* reaction Rh(cod)(Cp)* → Rh(Cp)* + cod* on Rh(211) precovered with 7.9 O per nm², 1.78 nm² cell, cod: 1,5-cyclooctadiene: harmonic transition-state theory on RPBE//rev-vdW-DF2 (remark: the surface itself rearranges; the layer rearranges into a higher form than its reference, and a lower one may exist; an adsorbate's ring lies on the surface, and has nearly left its metal; DFT didn't follow the whole path; may be too fast, as any rise to the separated fragments isn't counted; the reactant is unbound in this method, so this means little) log10 of the forward rate constant in s⁻¹ (200 °C) 13.0, log10 of the forward rate constant in s⁻¹ (300 °C) 13.1, log10 of the forward rate constant in s⁻¹ (400 °C) 13.1
* Langmuir–Hinshelwood step between Ru(hfac)* and O* forming Ru* and CF3C(O)2CHC(CF3)O* on Ru(0001), hfac: hexafluoroacetylacetonate: harmonic transition-state theory on rev-vdW-DF2 (remark: this method missed its lab check on barriers; the saddle is only one stage's, and another may be higher; the barrier may be far too high, as the path may not begin at the reactant's lowest pose; DFT didn't follow the whole path) log10 of the forward rate constant in s⁻¹ (200 °C, per site at unit coverages) -5.0, log10 of the forward rate constant in s⁻¹ (300 °C, per site at unit coverages) -1.9, log10 of the forward rate constant in s⁻¹ (400 °C, per site at unit coverages) 0.2, log10 of the backward rate constant in s⁻¹ (300 °C, per site at unit coverages) 7.4
* dissociation of adsorbed Ir(CH2CHCH2)(CO)3 into adsorbed Ir(CH2CHCH)(CO)3 and H on Ir(111): harmonic transition-state theory on r2SCAN+rVV10//rev-vdW-DF2 (remark: the same calculation in rev-vdW-DF2 missed its lab check on barriers; a bond is so stretched that an adsorbate may be little more than its pieces; a ligand is bound by another atom than usual; the barrier may be far too high, as the path may not begin at the reactant's lowest pose; it probably has a faster way to split) log10 of the forward rate constant in s⁻¹ (200 °C) 8.5, log10 of the forward rate constant in s⁻¹ (300 °C) 9.4, log10 of the forward rate constant in s⁻¹ (400 °C) 10.0
* the reaction SiH3Br* → SiH2Br* + H* on Si/Ti-terminated C54-TiSi2(131) (axes a < b < c): harmonic transition-state theory on r2SCAN+rVV10//rev-vdW-DF2 (remark: the same calculation in rev-vdW-DF2 missed its lab check on barriers; it probably has a faster way to split) log10 of the forward rate constant in s⁻¹ (200 °C) 13.0, log10 of the forward rate constant in s⁻¹ (300 °C) 13.1, log10 of the forward rate constant in s⁻¹ (400 °C) 13.1, log10 of the backward rate constant in s⁻¹ (300 °C, per site at unit coverages) 10.4, log10 of the reaction probability per collision from the gas (300 °C) 0.0
* the reaction Zr(CH3)Cp2Cl* + H* → ZrCp2Cl* + CH4* on Al-terminated D023-ZrAl3(110): harmonic transition-state theory on optB88-vdW//rev-vdW-DF2 (remark: the same calculation in rev-vdW-DF2 missed its lab check on barriers; a lower minimum lies just before the saddle) log10 of the forward rate constant in s⁻¹ (200 °C, per site at unit coverages) 4.5, log10 of the forward rate constant in s⁻¹ (300 °C, per site at unit coverages) 5.8, log10 of the forward rate constant in s⁻¹ (400 °C, per site at unit coverages) 6.8
* bond scission HCHO* → CH2* + O* on Mo(110) bearing 1.1 coadsorbed toluene per nm², surface cell area 1.75 nm²: harmonic transition-state theory on RPBE//rev-vdW-DF2 log10 of the forward rate constant in s⁻¹ (200 °C) 9.2, log10 of the forward rate constant in s⁻¹ (300 °C) 9.9, log10 of the forward rate constant in s⁻¹ (400 °C) 10.4, log10 of the backward rate constant in s⁻¹ (300 °C, per site at unit coverages) -3.9